DFT results

At the HSE06 at r2SCAN's lattice level, the vacancy-N pair (V$_{Ga}$–N$_{As}$) in ZB gallium arsenide (charge -3, C3v symmetry, local vibrational mode: the 2nd highest of 2) shows a harmonic mode frequency ω (64-site supercell, Brillouin zone sampled at one point) of 316 cm⁻¹. At the hybrid DFT (HSE06) level, Tc incorporated on the Zr sublattice (Tc$_{Zr}$) in monoclinic zirconium dioxide (space group P2$_1$/c) (net spin 2 μB at charge -1 and 1 μB at charge -2) (remark: the spin is unsure; the host also self-traps holes; such values missed their lab check) shows a 0 K emission peak width (FWHM) for capture of a VBM hole by the -2 charge state of 0.53 eV. At the HSE06-D3(BJ)//r2SCAN+rVV10 with a ωB97M-V cluster correction level, the reaction Sn-O-H* + Zr(NMe2)4 → Sn-O-Zr(NMe2)3* + HNMe2 (next cycle's ligand exchange; following O-H* + SnCl4 → O-SnCl3* + HCl and then O-SnCl3* + H2O → O-SnCl2(OH)* + HCl and then O-SnCl2(OH)* + H2O → O-SnCl(OH)2* + HCl and then O-SnCl(OH)2* + H2O → O-Sn(OH)3* + HCl; the grafted Sn is bonded to one O and one OH of the surface) on α-cristobalite SiO$_2$(101) surface with 4.9 single silanol groups/nm² (1.63 nm² cell) (remark: not checked against measurements; the starting surface has a lower form) shows an E$_{ads}$ before reaction (negative = bound) of -2.74 eV, a reaction energy with reactants and products at infinite separation of -2.00 eV, a relative energy of the adsorbed product state before desorption (separated reactants = 0) of -3.28 eV and an E$_{des}$ of the gas-phase product of 1.28 eV. At the DFT (r2SCAN) level, zirconium carbide (space group Fm$\bar{3}$m) (in tension along [111], other stresses relaxed) (remark: past the first instability in r2SCAN) shows a true stress in tension at 32.5% strain of 79.5 GPa, a true stress in tension at 35% strain of 80.2 GPa, a true stress in tension at 37.5% strain of 79.8 GPa and a true stress in tension at 40% strain of 78.0 GPa.